Simulation summary

interstitial O near the interface of amorphous La2O3 on amorphous SiO2 (2.7 Å into the amorphous La2O3 from interface 1, bonded to 2 La + 1 O at charge 0, bonded to 3 La + 1 Si at charge -2) was studied in TASK (remark: one site in one model; a metastable level in HSE06; includes a wider rearrangement of the stack; the defect moves or rebonds away from this site; not converged with the cell's size; the same calculation in HSE06 missed its lab check), where its -1/-2 CTL referenced to the VBM of amorphous La₂O₃ equals 0.40 eV.
an O vacancy with added 2 F near the interface of amorphous La2O3 on amorphous HfO2 (0.5 Å into the amorphous HfO2 from interface 1) was studied in r²SCAN (remark: one site in one model; the glass itself may hold the carrier; includes a wider rearrangement of the stack; involves a charge at which the stack's own anions bond to each other; its depth differs with its charge; the same calculation in HSE06 missed its lab check), where its +3/+2 CTL referenced to the VBM of amorphous La₂O₃ equals 0.30 eV and its +2/0 CTL referenced to the VBM of amorphous La₂O₃ equals 0.48 eV.